We ran r2SCAN+rVV10 on the (001) surface of Tl6SCl4 (P4/mnc) (ending in half a plane of Cl over Tl) and found that its tensile surface stress τ averaged over in-plane directions is -0.2 N/m.
When the (110) surface of Ga2GeSe (I-42d) (ending in Ga over GeSe) is calculated with r2SCAN, the tensile surface stress τ averaged over in-plane directions is 0.6 N/m.
We ran r2SCAN on the (101) face of MgHf2Zn3 intermetallic (No. 123) (top layer HfZn, then MgZn) and found that its tensile surface stress τ averaged over in-plane directions is 1.4 N/m.
We ran r2SCAN+rVV10 on the (100) surface of BiF5 (I4/m) (ending in F over F) and found that its tensile surface stress τ averaged over in-plane directions is 0.0 N/m.
When the (0001) face of CaZrRuO6 (calcium zirconium ruthenium oxide) (No. 163) (top layer half a layer of Ca, then 3 O) is calculated with r2SCAN, the tensile surface stress τ averaged over in-plane directions is -2.1 N/m.
We ran r2SCAN on the (110) surface of TiNbN2 (P4/mmm) (ending in TiNbN2 over TiNbN2) and found that its tensile surface stress τ averaged over in-plane directions is 5.1 N/m.
When the (10-11) surface of Pd2Te3 (P-3m1) (ending in half a plane of Pd over Te, Te, Pd and Te) is calculated with r2SCAN+rVV10, the tensile surface stress τ averaged over in-plane directions is 0.8 N/m.
We ran r2SCAN on the (100) face of La3Ni4Ga2 intermetallic (No. 12) (top layer half a layer of La, then Ni) and found that its tensile surface stress τ averaged over in-plane directions is 0.7 N/m.
When the (101) surface of UPdGe (Pnma) (ending in PdGe over U2PdGe) is calculated with r2SCAN, the tensile surface stress τ averaged over in-plane directions is 1.5 N/m.
We ran r2SCAN on the (001) face of EuAuIn4 intermetallic (No. 63) (top layer half a layer of In, then In and EuAuIn) and found that its tensile surface stress τ averaged over in-plane directions is 0.7 N/m.
When a (001)-oriented U2SbN2 surface (No. 139) (top layer half a layer of Sb, then U) is calculated with r2SCAN, the tensile surface stress τ averaged over in-plane directions is -0.2 N/m.
We ran r2SCAN on the (10-10) face of HfTiAs2 (hafnium titanium arsenide) (No. 186) (top layer As (out of HfTiAs), then HfTi (out of HfTiAs) and 2 As) and found that its tensile surface stress τ averaged over in-plane directions is 1.0 N/m.
We ran r2SCAN+rVV10 on a (110)-oriented La4AsP3 surface (No. 65) (top layer half a layer of AsP, then 2 La) and found that its tensile surface stress τ averaged over in-plane directions is -0.4 N/m.
When a (001)-oriented orthorhombic Sb2Se3 surface (top layer Se, then Sb) is calculated with r2SCAN+rVV10, the tensile surface stress τ averaged over in-plane directions is 0.3 N/m.
We ran r2SCAN on the (0001) face of TiNb4S8 (titanium niobium sulfide) (No. 194) (top layer half a layer of Ti, then 4 S) and found that its tensile surface stress τ averaged over in-plane directions is -0.3 N/m.
When a (001)-oriented SrFeP2O7 surface (No. 14) (top layer O, then Sr) is calculated with r2SCAN+U, the tensile surface stress τ averaged over in-plane directions is 0.1 N/m.